Calculated properties

CaNi0.25Fe0.75Si2O6 (C2/c), random alloy by r2SCAN+U → mean nearest-neighbour Ni–O distance 2.09 Å, mean nearest-neighbour Fe–O distance 2.13 Å
LaTi0.375Ga0.625O3 (Pnma), random alloy by r2SCAN+U → mean nearest-neighbour Ti–O distance 2.04 Å, mean nearest-neighbour Ga–O distance 1.99 Å